Calculated properties

We ran GGA-PBEsol on rhombohedral Hg4Be3Se2Te5 (R3m) and found that its volume is 27.5 Å³ per atom.
We ran MACE-MPA-0 (machine-learned potential) on tetragonal BaV4O6 (P4/mmm) and found that its elastic constant C44 is 59.40 GPa, its Poisson's ratio (Hill average) is 0.268, its longitudinal speed of sound in a polycrystal is 5.876 km/s, its transverse speed of sound in a polycrystal is 3.306 km/s and its elastic Debye temperature is 469.0 K.
When tetragonal CaTiPb2O6 (P4mm) is calculated with GLLB-SC, the mean electron effective mass is 0.44 electron masses.
We ran r²SCAN on orthorhombic Pt2CoPdNi4Si4 (Amm2) (+1% biaxial strain in the (001) plane) and found that its density of states within about 0.4 eV of the Fermi level is 0.355 states/eV per atom, its energy relative to the unstrained cell is 2.338 meV/atom and its mean in-plane stress, positive in tension is 3.002 GPa.
We ran HSE06 on trigonal PbSi3CGe3 (P3m1) and found that its density of states within about 0.2 eV of the Fermi level is 0.029 states/eV per atom.
We ran GGA-PBEsol on CsScMnI6 (P312) and found that its largest spin moment on one atom is 4.311 μB.
We ran GAM on orthorhombic SnVF5 (Immm) (spins ferromagnetic) (remark: doubtful: it includes the strain energy of another functional's geometry) and found that its formation energy is -2.66 eV per atom.
We ran r²SCAN on Ga5N3PAs (R3m) and found that its lattice constant a is 3.473 Å, its lattice constant c is 43.30 Å, its density is 5.470 g/cm³ and its mean distance to the nearest neighbour is 2.065 Å.
We ran GGA-PBEsol on γ-ZrH (P4_2/mmc) (-0.8% biaxial strain in the (001) plane) (remark: without LO-TO splitting) and found that its highest zone-center phonon frequency is 1362 cm⁻¹.
We ran r²SCAN on orthorhombic Hf3NbN4 (Pmmm) and found that its lattice constant a is 3.175 Å, its lattice constant b is 4.490 Å, its lattice constant c is 6.353 Å, its density is 12.55 g/cm³ and its mean distance to the nearest neighbour is 2.216 Å.
When tetragonal CaTiO3 perovskite (-2.25% uniaxial strain along [001], other dimensions held) is calculated with rigid-ion Morse (force field), the energy relative to the unstrained cell is 6.076 meV/atom and the uniaxial stress, positive in tension is -7.979 GPa.
We ran HSE06 on rhombohedral Cs4RbCuSb2 (R-3m) (+2% uniaxial strain along [1-100], other dimensions held) (remark: doubtful) and found that its hole mass (harmonic mean over directions) is 0.960 m_e.